DFT results

Within PET-MAD-S 1.6 (machine-learned potential), a neutral Cu monovacancy ($\mathrm{V_{Cu}}$) in intermetallic YCu (Pm-3m, No. 221) (in the yttrium-rich limit, using a cell of 32 atoms) is found to have an energy of formation of 0.51 eV.
Neutral interstitial As ($\mathrm{As_{i}}$) in lautite (CuAsS) (24-atom supercell, referenced to the pure elements) was studied in r²SCAN (remark: doubtful: it includes the strain energy of another functional's geometry), where its energy of formation equals 2.90 eV.